DFT results

According to r²SCAN+rVV10, Cs2GaSb2 (space group Pnma) has a bulk modulus of 17 GPa.
At the r²SCAN+rVV10 level, CaSn₄Se₅ (space group Immm, no. 71) shows a bulk modulus of 53 GPa.
According to DFT (r2SCAN), Zr₅Ni₄P₄ (space group I4/m, no. 87) has a bulk modulus of 176 GPa.
At the DFT (r2SCAN) level, Sr2Ni5Si4 (space group C2/m) shows a bulk modulus of 74 GPa.
According to r²SCAN+rVV10, KNa₂SbCl₆ (space group R3, no. 146) has a bulk modulus of 21 GPa.
At the DFT (r2SCAN) level, V₂Pd₃ (space group I4/mmm, no. 139) shows a bulk modulus of 157 GPa.
At the r²SCAN+rVV10 level, La₆BiSb₂Se₃ (space group C2/m, no. 12) shows a bulk modulus of 64 GPa.
At the DFT (r2SCAN) level, MgAuO₂ (space group P1̄, no. 2) shows a bulk modulus of 135 GPa.
At the DFT (r2SCAN) level, NdPdAs (space group P6₃/mmc, no. 194) shows a bulk modulus of 105 GPa.
According to DFT (r2SCAN), MnU2N3 (space group Immm) has a bulk modulus of 192 GPa.
According to r²SCAN+rVV10, Nb3SbTe3 (space group P63/m) has a bulk modulus of 72 GPa.
According to DFT (r2SCAN), Zr₂GeSiS₂ (space group P4̄m2, no. 115) has a bulk modulus of 131 GPa.
At the r²SCAN+rVV10 level, AsP (space group R3̄m, no. 166) shows a bulk modulus of 40 GPa.
At the DFT (r2SCAN) level, Ti₄Ru₃Cu (space group Pmmm, no. 47) shows a bulk modulus of 204 GPa.
According to DFT (r2SCAN), Ba₃NbO₆ (space group P1, no. 1) has a bulk modulus of 84 GPa.
At the DFT (r2SCAN) level, Hf₅ZnIn₄ (space group P4/mmm, no. 123) shows a bulk modulus of 109 GPa.